Computed values

DFT-r2SCAN predicts that an extra Mg atom in amorphous W2N (relaxed from the largest voids, mean over sites) (remark: this method missed its lab check; a learned potential made the glass; the glass settled further at some sites; single hops understate the barrier to diffusion) has a lowest hopping barrier (single jump) of 1.84 eV and a solution energy at the saddle point of the lowest-barrier hop, relative to bulk Mg of 1.49 eV.
transition-state theory on ωB97M-V//r²SCAN+rVV10 gives bis(tert-butylimido)bis(dimethylamido)molybdenum adsorbed on a full inhibitor layer of bis(dimethylamino)dimethylsilane (bound by SiMe2(NMe2)2 + H* → SiC4H12N* + C2H7N; 1.8 per nm²) on a-Al₂O₃ with an OH site density of 7.2 sites/nm² (cell footprint 1.11 nm², gas pressure set to 10 Pa) (remark: not checked against measurements; crowded by its periodic images; one patch of a glass that a learned potential made; the slab has a lower form; with estimated vibrations) a log₁₀ of the equilibrium fractional surface coverage of the undissociated molecule at 250 °C, reactions excluded of -8.7.